| Compound | System | Method | Ag partial atomic charge (IAO) [e] | Mean intrinsic atomic orbital charge per 1,2,4-triazole ligand [e] | Maximum hydrogen IAO charge [e] |
|---|---|---|---|---|---|
| Ag(C₂H₃N₃)₂⁺ (aq) | linear, singlet, ligand bound by 2 ring N, protonated at ring N ×2; ligand, in any protonation state: 1,2,4-triazole | ωB97M-V/SMD//B3LYP-D4 with no outer waters | 0.68 | 0.16 | 0.389 |